## K2SiO3 (Cmcm)
DFT-HSE06 results
ΔE$_{f}$: -2.4 eV atom⁻¹
experimental value: K2SiO3 (phase not stated): formation enthalpy -2.6741 eV/atom (single crystal, 298.15 K, HF solution calorimetry)

## ScMoO$_{2}$ (C2/c)
r²SCAN+U results
shear modulus: 64 GPa
Young modulus: 167 GPa

## MoGaGe (Pnma)
DFT-r2SCAN results
ΔE$_{f}$: 0.0 eV atom⁻¹

## Zn$_{4}$Sb$_{2}$Te$_{3}$ (P$\bar{4}$m2)
DFT-HSE06 results
calculated E$_{g}$^dir: 1.54 eV
calculated E$_{g}$^SOC: 1.51 eV

## Cs$_{2}$Ag$_{3}$Cu$_{3}$Ge$_{8}$Si$_{6}$S$_{24}$ (R3)
r²SCAN+rVV10 results
ρ: 3.82 g/cm^3
decomposition energy (negative if stable): -9 meV/atom
cohesive energy of the solid: 4.07 eV atom⁻¹

## LaMgSn (Pnma)
DFT-r2SCAN results
bulk elastic modulus: 54 GPa

## LiSi2N3 (Cmc21)
DFT-HSE06 results
calculated E$_{g}$^dir: 6.99 eV
ρ: 3.01 g/cm^3
decomposition energy (negative if stable): -106 meV/atom

## ZnAl$_{3}$GeN$_{5}$ (Cm)
DFT-r2SCAN results
bulk elastic modulus: 200 GPa

## La$_{15}$AgCu$_{16}$O$_{48}$ (I4/mmm)
r²SCAN+U results
ΔE$_{f}$: -2.1 eV atom⁻¹

## Ba3ScSb3 (Cmce)
DD-r²SCANH with spin-orbit coupling results
difference between the lowest direct and fundamental band gaps (E$_{dir}$ − E$_{g}$) in DD-r2SCANH: 0.00 eV

## MnCo5Pt4 (C2/m), (11-2) surface
DFT-r2SCAN results
WF: 4.9 eV

## Al$_{2}$ZrTe$_{4}$ (P$\bar{3}$m1)
r²SCAN+D4 results
ρ: 5.10 g/cm^3
decomposition energy (negative if stable): 129 meV/atom
density of states at the Fermi energy: 0.20 per eV per atom